First-principles data

1. HfZr4TaN6 (P3m1): PBEsol mean atomic volume 11.5 Å³ per atom
2. Cs2KRbO4Cl2 (Cm): HSEsol+SOC mean atomic volume 27.4 Å³ per atom
3. RuAl3 (Cmcm): r2SCAN mean atomic volume 15.0 Å³ per atom
4. FePt2Ni (Cmmm): optPBE-vdW mean atomic volume 13.9 Å³ per atom